- OH-terminated a-SiO₂ (4.1 groups/nm²) following O–H* + Mo[N(CH3)2]4(g) → O–Mo[N(CH3)2]3* + HN(CH3)2(g), reaction Mo(NMe2)3* + H2 → MoH(NMe2)2* + HNMe2, in-plane cell area 1.45 nm², pressure of the gas 10 Pa: transition-state theory on r2SCAN+rVV10 (remark: not checked against measurements; a structure isn't fully relaxed; one patch of a glass that a learned potential made; the adsorbed molecule has a nearly broken bond; the slab has a lower form) Arrhenius parameter E_a for the rate constant from the adsorbed state at 250 °C 1.00 eV, log10 of the prefactor of the reaction from the adsorbed state in s⁻¹ at 250 °C 13.8, log10 of the forward rate constant from the adsorbed state (s⁻¹) at 250 °C 4.2
- a-Si₃N₄ slab terminated by NH₂ (4.3 nm⁻²) and NH (4.3 nm⁻²), reaction [C5H7O2]* + HfCp2Me2 → Me* + [C5H7O2]Hf(C5H5)2Me (HfCp2Me2 = bis(cyclopentadienyl)dimethylhafnium) at a full inhibitor layer of acetylacetone (enol) (bound by Hacac + NH2* → C5H7O2* + NH3; 3.4 per nm²), in-plane cell area 1.16 nm², pressure of the gas 10 Pa: transition-state theory on HSE06-D3(BJ)//r2SCAN+rVV10 (remark: not checked against measurements; from a constrained structure, not a true saddle; its edge-sharing tetrahedra may be unusually reactive; one patch of a glass that a learned potential made; the slab has a lower form; with estimated vibrations) Arrhenius parameter E_a for the rate constant from the adsorbed state at 250 °C 5.25 eV, log10 of the forward rate constant from the adsorbed state (s⁻¹) at 250 °C -39.7, log10 of the reaction probability at 250 °C -51.2